crystal & case & functional & remark & result \\
\hline
clean W(110) & reaction [C4H9S]* + Mo(PhEt)2 → [C4H9S]Mo(PhEt)* + PhEt (Mo(PhEt)2 = bis(ethylbenzene)molybdenum) at a full inhibitor layer of butanethiol (bound by BuSH → C4H9S* + ½ H2; 6.1 per nm²), 10 Pa gas pressure, 1.48 nm² cell & transition-state theory on optB88-vdW//r2SCAN+rVV10 & not checked against measurements; from a constrained structure, not a true saddle; its electronic state is in doubt; with estimated vibrations & log10 of the rate constant of the reaction from the adsorbed state in s⁻¹ (250 °C) -81.5 \\
non-crystalline HfO$_2$ with 6.7 surface OH groups per square nanometer & reaction O-[C5H10F3Si]* + Hf(NMe2)4 → O-Hf(NMe2)3* + [C5H10F3Si]NMe2 (Hf(NMe2)4 = tetrakis(dimethylamido)hafnium) at a full inhibitor layer of (dimethylamino)dimethyl(3,3,3-trifluoropropyl)silane (bound by SiMe2(C2H4CF3)(NMe2) + H* → SiC5H10F3* + C2H7N; 1.7 per nm²), less one molecule per cell,, 10 Pa gas pressure, 1.19 nm² cell & transition-state theory on optB88-vdW//r2SCAN+rVV10 & not checked against measurements; an unconfirmed saddle; one patch of a glass that a learned potential made; with estimated vibrations & log10 of the rate constant of the reaction from the adsorbed state in s⁻¹ (250 °C) -6.6 \\
clean (100)-oriented TiN surface & reaction [C6H5N]H* + TiBr4 → [C6H5N]TiBr3* + HBr at a full inhibitor layer of aniline (bound by aniline → C6H6N* + ½ H2; 4.5 per nm²), less one molecule per cell,, 10 Pa gas pressure, 1.78 nm² cell & transition-state theory on optB88-vdW//r2SCAN+rVV10 & not checked against measurements; from a constrained structure, not a true saddle; the top may be a constrained point on the way into the layer; with estimated vibrations & log10 of the rate constant of the reaction from the adsorbed state in s⁻¹ (400 °C) 6.7; log10 of the reaction probability per collision (400 °C) -5.5 \\
clean Cu(111) & reaction HfCp(NMe2)3 → Hf(C5H5)(NMe2)2* + NMe2* (HfCp(NMe2)3 = (cyclopentadienyl)tris(dimethylamido)hafnium) at a full inhibitor layer of butanoic acid (bound by nPrCOOH → C4H7O2* + ½ H2; 6.1 per nm²), less one molecule per cell,, 10 Pa gas pressure, 1.48 nm² cell & transition-state theory on rev-vdW-DF2//r2SCAN+rVV10 & not checked against measurements; a higher saddle may lie on the way; a surface atom is drawn up, over an unknown barrier; an unconfirmed saddle; with estimated vibrations & log10 of the rate constant of the reaction from the adsorbed state in s⁻¹ (250 °C) -20.4 \\
α-cristobalite SiO$_2$(101) surface with a single-silanol density of 4.9 nm⁻² & reaction Ru(tmm)(CO)3 → Ru(tmm)(CO)2* + CO (Ru(tmm)(CO)3 = tricarbonyl(trimethylenemethane)ruthenium) at a full inhibitor layer of (dimethylamino)trimethylsilane (bound by SiMe3(NMe2) + H* → SiC3H9* + C2H7N; 2.5 per nm²), less one molecule per cell,, 10 Pa gas pressure, 1.63 nm² cell & transition-state theory on rev-vdW-DF2//r2SCAN+rVV10 & not checked against measurements; with estimated vibrations & log10 of the rate constant of the reaction from the adsorbed state in s⁻¹ (250 °C) -4.3 \\
bare Ru(0001) & reaction Hf(NMe2)4 → C8H23HfN4* + H* (by C-H scission; Hf(NMe2)4 = tetrakis(dimethylamido)hafnium) at a full inhibitor layer of octylphosphonic acid (bound by OctPO3H2 → PC8H18O3* + ½ H2; 5.7 per nm²), less one molecule per cell,, 1.57 nm² cell, gas at 10 Pa & transition-state theory on optB88-vdW//r2SCAN+rVV10 & not checked against measurements; from a constrained structure, not a true saddle; the reference layer relaxed to a lower form; with estimated vibrations & log10 of the rate constant of the reaction from the adsorbed state in s⁻¹ (250 °C) -55.9 \\